With HSE06 on r²SCAN geometries, we obtain for an H atom (neighbours Ga at 1.62 Å (which has 3 O), Zn at 1.96 Å (4 O); nearest O at 2.50 and 2.75 Å) at an O vacancy holding one H (charge 0; as H on metal; the missing O was bonded to 1 In, 1 Ga and 2 Zn; nearest metals Ga at 2.0 Å, In at 2.1 Å, Zn at 2.1 Å, Ga at 2.9 Å and Zn at 3.3 Å) in a-InGaZnO4 cooled at a rate of 3 × 10¹² K/s (remark: not checked against measurements; a learned potential made the glass; this form is never the stable one in HSE06) an isotropic ¹H hyperfine coupling of 29.6 MHz, a principal ¹H hyperfine value (smallest in size) of 25.2 MHz, a principal ¹H hyperfine value (middle in size) of 27.4 MHz and a principal ¹H hyperfine value (largest in size) of 36.2 MHz.